{"compound": "rutile titania", "system": "substitutional vanadium on the Ti site, charge -1, spin 1, about D2h symmetry, nucleus: Ti with 6 O at 1.89 to 2.00 Å, 2.92 Å from the atom with the most spin, mean of 2 alike", "method": "DD-PBE0 on HSE06 geometries", "remark": "hardly checked against measurements for such a metal", "isotropic HFCC of titanium-47 [MHz]": -1.10, "A_dip(⁴⁷Ti) (A∥ = A_iso + 2A_dip) [MHz]": -0.04}
{"compound": "tetragonal SrTiO3", "space_group": "I4/mcm", "system": "Cr on Ti's site, charge -1, spin 3/2, about C1 symmetry, nucleus: Ti with 6 O at 1.91 to 2.02 Å, 3.88 Å from the atom with the most spin, mean of 3 alike", "method": "r²SCAN on HSE06 geometries", "remark": "hardly checked against measurements for such a metal; some of the distortion may be the host's own; its structure isn't quite that of the measured centre; in a test radical the isotropic part was over 25% off the all-electron value", "isotropic HFCC of titanium-47 [MHz]": 0.85, "A_dip(⁴⁷Ti) (A∥ = A_iso + 2A_dip) [MHz]": -0.05}
{"compound": "β-silicon nitride", "space_group": "P6_3/m", "system": "Ti-C pair (Ti_Si–C_Si), charge -1, spin 1/2, about Cs symmetry, nucleus: Ti with 5 N at 1.93 to 2.42 Å, part of the defect and with the most spin", "method": "HSE06", "remark": "transition-metal guests' couplings missed their lab check; much of the isotropic part may be the PAW potential's error; the orbital term is left out, and may be large", "isotropic HFCC of titanium-47 [MHz]": 38.3}
{"compound": "monoclinic zirconium dioxide", "space_group": "P2_1/c", "system": "O-Ti pair (O_i–Ti_Zr), charge +1, spin 1/2, about C1 symmetry, nucleus: Ti with 7 O at 1.87 to 2.35 Å, part of the defect, 2.98 Å from the atom with the most spin", "method": "DD-PBE0 on HSE06 geometries", "remark": "transition-metal guests' couplings missed their lab check", "isotropic HFCC of titanium-47 [MHz]": 0.67, "A_dip(⁴⁷Ti) (A∥ = A_iso + 2A_dip) [MHz]": 0.10}